Simulation summary

HSE06 hybrid DFT gives Pt substituting for Pd (next to 10 Cu and 2 Pd) in Pd5Cu7 [C2/m] (6.67% Pt) a density of states within about 0.4 eV of the Fermi energy of 0.254 states/eV per atom.
DFT (PBEsol) gives Pt3Sc3Mg2 [P63/mcm] a density of states within about 0.4 eV of the Fermi energy of 0.701 states/eV per atom.
r2SCAN meta-GGA gives Mn3Fe3Ni [R3m] (remark: doubtful: the cell may not be fully relaxed) a density of states within about 0.4 eV of the Fermi energy of 0.974 states/eV per atom, a spin polarization near the Fermi level of -11.43 % and a maximum spin magnetic moment on a single atom of 3.542 μ_B.
PBEsol+U predicts that CuRuO4 [Pnc2] (remark: doubtful: a missing or small moment may come from starting with too little spin, or none) has a density of states within about 0.4 eV of the Fermi energy of 0.510 states/eV per atom.
r2SCAN meta-GGA predicts that Ru2MnAs [P4/mmm] has a density of states within about 0.4 eV of the Fermi energy of 0.518 states/eV per atom, a spin polarization near the Fermi level of 65.75 % and a maximum spin magnetic moment on a single atom of 3.630 μ_B.
r2SCAN meta-GGA gives a neutral As self-interstitial in Sc4PAsSb2 [P2/m] (32-atom cell) a density of states within about 0.4 eV of the Fermi energy of 0.286 states/eV per atom.
DFT (PBEsol) predicts that Ga substituting for Ge in MnGe2 [I4/mcm] (1 in 16) has a density of states within about 0.4 eV of the Fermi energy of 0.680 states/eV per atom, a spin polarization near the Fermi level of 5.57 %, a total spin moment per cell of 11.4 μ_B and a maximum spin magnetic moment on a single atom of 1.608 μ_B.
DFT-LDA gives the neutral Ge vacancy in Ni6FeGe [P4/mmm] (32-atom cell) a density of states within about 0.4 eV of the Fermi energy of 0.886 states/eV per atom, a spin polarization near the Fermi level of -41.01 %, a total spin moment per cell of 23.19 μ_B and a maximum spin magnetic moment on a single atom of 3.025 μ_B.
HISS predicts that PtRhLa4Te2 [P2/m] has a density of states within about 0.4 eV of the Fermi energy of 0.503 states/eV per atom.
r2SCAN meta-GGA gives the neutral As vacancy in tin arsenide [I4mm] (32-atom cell) a density of states within about 0.4 eV of the Fermi energy of 0.299 states/eV per atom.
TM predicts that Cl substituting for Se (site 1 of 2) in CuPd3Se6 [R3] (1 in 24) has a density of states within about 0.4 eV of the Fermi energy of 0.460 states/eV per atom.
r2SCAN meta-GGA gives Hf substituting for Al in B2 cobalt aluminide (3.7% Hf) a density of states within about 0.4 eV of the Fermi energy of 0.488 states/eV per atom.
GFN1-xTB (tight binding) predicts that Zr substituting for Ti in TiS [P-6m2] (1 in 18) (remark: doubtful: this method may have relaxed the cell to another structure than the given one) has a density of states within about 0.4 eV of the Fermi energy of 2.772 states/eV per atom.
DFT (PBEsol) gives Li substituting for vanadium in C15 V2Ta (1 in 16) a density of states within about 0.4 eV of the Fermi energy of 1.067 states/eV per atom.
AM05 gives the neutral Sb vacancy in PtSrSb [P-6m2] (24-atom cell) a density of states within about 0.4 eV of the Fermi energy of 0.522 states/eV per atom.
DFT (PBEsol) gives Ni2Nb [P63/mmc] a density of states within about 0.4 eV of the Fermi energy of 1.333 states/eV per atom.
r2SCAN+rVV10 gives neutral Ni on the Pd site in AlNiPdRh [F-43m] (32-atom cell) a density of states within about 0.4 eV of the Fermi energy of 0.703 states/eV per atom, a spin polarization near the Fermi level of -60.91 %, a total spin moment per cell of 8.417 μ_B and a maximum spin magnetic moment on a single atom of 0.934 μ_B.
SOGGA predicts that Cd substituting for Mg (site 1 of 4) in AlIn2Mg9 [P4/mmm] (1 in 36) has a density of states within about 0.4 eV of the Fermi energy of 0.394 states/eV per atom.
TPSS gives the neutral Co vacancy in CoHfGe [P4/nmm] (24-atom cell) a density of states within about 0.4 eV of the Fermi energy of 0.655 states/eV per atom.
HSEsol predicts that Cr4W [I4/m] has a density of states within about 0.4 eV of the Fermi energy of 0.437 states/eV per atom.
DFT-LDA predicts that Ag substituting for Rh in W2RhCo [I4/mmm] (1 in 8) has a density of states within about 0.4 eV of the Fermi energy of 0.676 states/eV per atom.
v2-sregTM gives Al4Au4Y3Sr [Pm] a density of states within about 0.4 eV of the Fermi energy of 0.556 states/eV per atom.
r2SCAN+D3(BJ) gives Sr substituting for Ti in delta′-dititanium nitride [I41/amd] (1 in 20) a density of states within about 0.4 eV of the Fermi energy of 0.526 states/eV per atom.
DFT (PBEsol) predicts that neutral Sc on the Y site in InPd4Sc2Y [R-3m] (32-atom cell) has a density of states within about 0.4 eV of the Fermi energy of 0.596 states/eV per atom.
HSE06 hybrid DFT gives WReS4 [Pmmn] a density of states within about 0.4 eV of the Fermi energy of 0.312 states/eV per atom.
HSE06 hybrid DFT predicts that Mn substituting for Cu in CuAuMg4 [I422] (1 in 4) has a density of states within about 0.4 eV of the Fermi energy of 0.332 states/eV per atom, a spin polarization near the Fermi level of -6.26 % and a maximum spin magnetic moment on a single atom of 4.339 μ_B.
HSE06 hybrid DFT gives Cd substituting for Sn in NiCuSn4 [P4/mmm] (1 in 16) a density of states within about 0.4 eV of the Fermi energy of 0.324 states/eV per atom.
OFR2 predicts that Nb6Pd3S16Br2 [P1] (far pair) has a density of states within about 0.4 eV of the Fermi energy of 0.226 states/eV per atom.
r2SCAN+SOC gives Cu8Y3Mg [Cm] a density of states within about 0.4 eV of the Fermi energy of 0.559 states/eV per atom.
SG4 gives CuNi2Te6 [C2/m] a density of states within about 0.4 eV of the Fermi energy of 0.574 states/eV per atom.
rVV10 predicts that Al substituting for Mo in Mo2WTaSe8 [Imm2] (1 in 4) has a density of states within about 0.4 eV of the Fermi energy of 0.593 states/eV per atom.
r2SCAN meta-GGA gives Ga substituting for Al in MoSi2-type AlCr2 (1 in 9) (remark: doubtful: the average over energy may be far from the value at the Fermi level itself, and can even change the other way) a density of states within about 0.4 eV of the Fermi energy of 0.717 states/eV per atom.